Q: What does PBEsol on HSE06 geometries give for the Ga-Nb pair (GaZr–NbZr) in monoclinic ZrO2 [P2_1/c] (charge +1, spin 1/2, about C1 symmetry, nucleus: Nb with 7 O at 1.93 to 2.31 Å, part of the defect, 4.1 Å from the atom with the most spin) (remark: transition-metal guests' couplings missed their lab check; a lower, rearranged state exists)?
A: The isotropic ⁹³Nb hyperfine coupling a is -0.22 MHz and the axial ⁹³Nb hyperfine coupling b (A∥ = a + 2b) is 0.29 MHz.